DFT results

DFT-HSE06 gives the Re_Al defect in Al₇BN₈ [Cm] (ordered alloy, Wyckoff position 4b, coordinated by 4 N at an average distance of 1.90 Å) (remark: spin-orbit coupling matters here, and is left out; less sure for a partly filled d or f shell; the host's gap may be too narrow) a (4+/3+) defect level above the top of the valence band of 0.54 eV, a (4+/3+) defect level below the bottom of the conduction band of 4.51 eV, a (3+/2+) defect level above the top of the valence band of 1.40 eV, a (3+/2+) defect level below the bottom of the conduction band of 3.65 eV, a (2+/+) defect level above the top of the valence band of 2.40 eV and a (2+/+) defect level below the bottom of the conduction band of 2.64 eV.
DD-RSH-CAM gives the As_Se defect in α-GeSe [Pnma] (remark: may be too deep; this method missed its lab check) a (0/-) defect level above the top of the valence band of 0.22 eV.
HISS predicts that Hf on In's site next to interstitial O in InGaZnO4 [P2/m] (with its cations ordered, on the In site with 6 O neighbours at a mean 2.19 Å, net spin 0 μB at charge +1 and 1 μB at charge 0, in a metastable form at charge +1) (remark: one charge is never the lowest (negative U); this method missed its lab check) has a (+/0) defect level above the top of the valence band of 3.11 eV and a (+/0) defect level below the bottom of the conduction band of 0.94 eV.
DD-r2SCAN predicts that the V_Ga-N_O complex in β-Ga₂O₃ (4 O around the Ga site (mean 1.84 Å) and 3 Ga around the O site (mean 1.87 Å), M = 0 μ_B for charge -2, 1 μ_B for charge -3) (remark: one charge is never the lowest (negative U); the pair isn't bound at some charges) has a (2-/3-) defect level above the top of the valence band of 3.39 eV and a (2-/3-) defect level below the bottom of the conduction band of 2.15 eV.
DD-RSH-CAM predicts that interstitial P in ceria (CeO2) [Fm-3m] (remark: a lower state may be missing; r2SCAN misplaces the host's 4f levels; an unsure finite-size correction; this method missed its lab check) has a (5+/4+) defect level above the top of the valence band of 3.06 eV and a (5+/4+) defect level below the bottom of the conduction band of 2.07 eV.
DFT-r2SCAN gives the Na_Ca-La_Ca complex in fluorite CaF₂ (ground-state structure at each charge state q) (remark: one charge would lose its carrier to a band; not checked against measurements) a (+/0) defect level above the top of the valence band of -0.14 eV, a dε(+1/0)/dP, referenced to the VBM of -8 meV/GPa and a pressure coefficient of the energy separation from the (+1/0) level up to the CBM of 75 meV/GPa.
r2SCAN with HSE06 band edges gives the Pt_Al defect in ordered Sc₀.₁₂₅Al₀.₈₇₅N [Cm] (ordered alloy, Wyckoff position 2a, coordinated by 4 N at an average distance of 1.91 Å) (remark: spin-orbit coupling matters here, and is left out; less sure for a partly filled d or f shell; the host's gap may be too narrow) a (2+/+) defect level above the top of the valence band of 1.07 eV, a (2+/+) defect level below the bottom of the conduction band of 4.27 eV, a (+/0) defect level above the top of the valence band of 1.92 eV, a (+/0) defect level below the bottom of the conduction band of 3.43 eV, a (0/-) defect level above the top of the valence band of 2.84 eV and a (0/-) defect level below the bottom of the conduction band of 2.50 eV.
HISS predicts that the Na_C defect in diamond (C) (total magnetization (μB): 3 for q = 0, 2 for q = -1) (remark: the spin is unsure; this method missed its lab check) has a (0/-) defect level above the top of the valence band of 3.64 eV and a (0/-) defect level below the bottom of the conduction band of 2.38 eV.
DD-r2SCAN gives Ir on Zr's site in monoclinic ZrO2 [P21/c] (net spin 3 μB at charge +2 and 2 μB at charge +1) (remark: the spin is unsure) a (2+/+) defect level above the top of the valence band of 1.41 eV and a (2+/+) defect level below the bottom of the conduction band of 4.60 eV.
DFT-HSE06 predicts that the Cuᵢ-Zn_Si complex in Si (total magnetization (μB): 2 for q = +1, 1 for q = 0) (remark: the spin is unsure) has a (+/0) defect level above the top of the valence band of 0.06 eV and a (+/0) defect level below the bottom of the conduction band of 1.09 eV.
DD-RSH-CAM predicts that the Cl_N defect in sinoite (Si₂ON₂) (remark: a charge may not be stable; the carriers may be the host's own; the host's gap may be too wide) has a (2-/3-) defect level above the top of the valence band of 8.11 eV and a (2-/3-) defect level below the bottom of the conduction band of 0.02 eV.
DFT-HSE06 predicts that the Auᵢ defect in ordered Ga₀.₁₂₅Al₀.₈₇₅N [Cm] (ordered alloy) (remark: a lower state may be missing; not converged with the cell's size; spin-orbit coupling matters here, and is left out; less sure for a partly filled d or f shell; the host's gap may be too narrow; this method missed its lab check) has a (+/-) defect level above the top of the valence band of 4.34 eV and a (+/-) defect level below the bottom of the conduction band of 0.89 eV.
DD-r2SCAN gives Sc on Si's site in 3C-SiC [F-43m] (in its lowest form at each charge) (remark: the spin is unsure; not checked against measurements) a (+/0) defect level above the top of the valence band of 0.21 eV, a dε(+1/0)/dP, referenced to the VBM of 2 meV/GPa and a pressure coefficient of the energy separation from the (+1/0) level up to the CBM of -3 meV/GPa.
DFT-r2SCAN gives the Hf_Si-F_O complex in alpha-quartz SiO₂ [P3₂21] (total magnetic moment 0 μB for q = +1 and 1 μB for q = 0, metastable configuration at q = 0) (remark: it has rearranged away from the named sites; one charge is never the lowest (negative U); this method missed its lab check) a (+/0) defect level above the top of the valence band of 5.40 eV and a (+/0) defect level below the bottom of the conduction band of 1.21 eV.
DFT-HSE06 gives interstitial H inside the layer of free-standing monolayer GaSe (remark: such values missed their lab check) a (+/-) defect level above the top of the valence band of 1.63 eV, a (+/-) defect level below the bottom of the conduction band of 1.22 eV and an ε(+1/-1) − E_vac of -4.68 eV.
r2SCAN+rVV10 with HSE06 band edges predicts that a vanadium-for-Mg substitution in ordered Mg₀.₇₅Cd₀.₂₅Te [P4̄3m] (ordered alloy) (remark: spin-orbit coupling matters here, and is left out; less sure for a partly filled d or f shell; the host's gap may be too narrow; this method missed its lab check) has a (+/0) defect level above the top of the valence band of 1.26 eV and a (+/0) defect level below the bottom of the conduction band of 1.50 eV.
r2SCAN with HSE06 band edges predicts that the Nb_Al defect in ordered In₀.₂₅Al₀.₇₅P [P4̄3m] (ordered alloy) (remark: less sure for a partly filled d or f shell; a charge may not be stable; the host's gap may be too narrow) has a (0/-) defect level above the top of the valence band of 2.38 eV and a (0/-) defect level below the bottom of the conduction band of 0.02 eV.
HISS predicts that the Hᵢ-Mg_Hf complex in ordered Hf₀.₅Zr₀.₅O₂ [Pc] (total magnetization (μB): 0 for q = +1, 1 for q = 0) (remark: one charge is never the lowest (negative U); this method missed its lab check) has a (+/0) defect level above the top of the valence band of 2.18 eV and a (+/0) defect level below the bottom of the conduction band of 4.31 eV.
DFT-HSE06 predicts that a vacancy of Be next to a vacancy of Be in wurtzite BeO [P63mc] (in its lowest form at each charge) (remark: the spin is unsure; not checked against measurements) has a (-/2-) defect level above the top of the valence band of 2.44 eV, a dε(-1/-2)/dP, referenced to the VBM of 11 meV/GPa and a pressure coefficient of the energy separation from the (-1/-2) level up to the CBM of 39 meV/GPa.
r2SCAN+rVV10+SOC gives Ni_ad on free-standing puckered single-layer GeS (remark: the same atoms are lower as another defect; such values missed their lab check) a (+/0) defect level above the top of the valence band of 0.16 eV, a (+/0) defect level below the bottom of the conduction band of 1.80 eV, an ε(+1/0) − E_vac of -5.18 eV, a (0/-) defect level above the top of the valence band of 1.49 eV, a (0/-) defect level below the bottom of the conduction band of 0.47 eV and an ε(0/-1) − E_vac of -3.85 eV.
DD-r2SCAN predicts that the Se_O defect in bixbyite In₂O₃ [Ia3̄] (total magnetization (μB): 0 for q = +6, 1 for q = +5) (remark: it has rearranged away from the named sites; one charge is never the lowest (negative U); an unsure charge correction) has a (6+/5+) defect level above the top of the valence band of 1.42 eV and a (6+/5+) defect level below the bottom of the conduction band of 2.10 eV.
DFT-HSE06 gives Ni_W–H_ad defect pair in a free-standing trigonal-prismatic (2H) WS₂ monolayer (remark: such values missed their lab check) a (+/0) defect level above the top of the valence band of 0.50 eV, a (+/0) defect level below the bottom of the conduction band of 1.86 eV, an ε(+1/0) − E_vac of -5.61 eV, a (0/-) defect level above the top of the valence band of 1.51 eV, a (0/-) defect level below the bottom of the conduction band of 0.86 eV and an ε(0/-1) − E_vac of -4.61 eV.
DD-RSH-CAM gives the Sb_Se defect in ordered GeSe₀.₂₅S₀.₇₅ [P1̄] (ordered alloy) (remark: may be too deep; this method missed its lab check) a (0/-) defect level above the top of the valence band of 0.48 eV and a (0/-) defect level below the bottom of the conduction band of 1.09 eV.
DFT-HSE06 predicts that Mg on Si's site next to Ti on Si's site in beta-Si3N4 [P63/m] (in its lowest form at each charge) (remark: its two charges lie on unlike sites or axes; not checked against measurements) has a (0/-) defect level above the top of the valence band of 1.09 eV, a dε(0/-1)/dP, referenced to the VBM of 21 meV/GPa and a pressure coefficient of the energy separation from the (0/-1) level up to the CBM of -8 meV/GPa.
DFT-HSE06 gives the Feᵢ defect in ordered AlSb₀.₁₂₅As₀.₈₇₅ [F4̄3m] (ordered alloy) (remark: a lower state may be missing; less sure for a partly filled d or f shell; this method missed its lab check) a (+/0) defect level above the top of the valence band of 1.65 eV and a (+/0) defect level below the bottom of the conduction band of 0.01 eV.
DD-r2SCAN predicts that the Zr_Hf-F_O complex in ferroelectric orthorhombic HfO₂ (ground-state structure at each charge state q) (remark: not checked against measurements) has a (+/0) defect level above the top of the valence band of 5.77 eV, a dε(+1/0)/dP, referenced to the VBM of 18 meV/GPa and a pressure coefficient of the energy separation from the (+1/0) level up to the CBM of -7 meV/GPa.
DFT-HSE06 gives the N_O-La_Zr complex in zircon-type ZrSiO₄ (ground-state structure at each charge state q) (remark: the spin is unsure; the pair may not be bound; not checked against measurements) a (0/-) defect level above the top of the valence band of 2.07 eV, a dε(0/-1)/dP, referenced to the VBM of 0 meV/GPa and a pressure coefficient of the energy separation from the (0/-1) level up to the CBM of 28 meV/GPa.
rev-vdW-DF2 gives interstitial Cl inside the layer in free-standing monolayer ZrNCl (β) (remark: the same atoms are lower as another defect; its charges may be different centres; such values missed their lab check) a (2+/+) defect level above the top of the valence band of -0.49 eV, a (2+/+) defect level below the bottom of the conduction band of 2.40 eV, an ε(+2/+1) − E_vac of -7.37 eV, a (+/0) defect level above the top of the valence band of 1.00 eV, a (+/0) defect level below the bottom of the conduction band of 0.92 eV and an ε(+1/0) − E_vac of -5.88 eV.
r2SCAN+rVV10 on r2SCAN geometries predicts that a-SiOₓ with x = 1.75 and one extra Rh atom (energetically preferred site of each cell, arithmetic mean over cells) (remark: not checked against measurements; the glass is a bond-switching model) has a (+/0) defect level above the top of the valence band of 2.13 eV and a (0/-) defect level above the top of the valence band of 2.75 eV.
r2SCAN+rVV10+SOC gives a single Te atom adsorbed on a suspended 2H-WSe₂ monolayer (remark: such values missed their lab check) a (0/-) defect level above the top of the valence band of 1.61 eV, a (0/-) defect level below the bottom of the conduction band of -0.20 eV and an ε(0/-1) − E_vac of -3.48 eV.
HISS predicts that the P_Ga defect in GaP (total magnetization (μB): 1 for q = +1, 0 for q = 0) (remark: this method missed its lab check) has a (+/0) defect level above the top of the valence band of 1.48 eV and a (+/0) defect level below the bottom of the conduction band of 1.06 eV.
HISS predicts that the Tc_In defect in InP (total magnetization (μB): 2 for q = +2, 1 for q = +1) (remark: this method missed its lab check) has a (2+/+) defect level above the top of the valence band of 0.06 eV and a (2+/+) defect level below the bottom of the conduction band of 1.67 eV.